formula & symmetry & theory & remark & Zr6RuS–Hf6RuS mixing energy (P-1 endmembers as reference) [meV per atom] \\
\hline
Hf3Zr3RuS & P1, No. 1 & HSE06 & doubtful: it includes the strain energy of another functional's geometry & 4.110 \\